Within r²SCAN+rVV10, a surface Al atom (bonded to 3 O, and to P of the adsorbate; 0.3 Å above the adsorbate-free surface's top heavy atom) beside intact adsorbed PH3 on bare α-Al2O3 (0001) substrate (surface coverage 0.73 nm⁻²) is found to have a r(Al-O) of 1.71 Å and an Al–P(ads) bond length of 2.47 Å.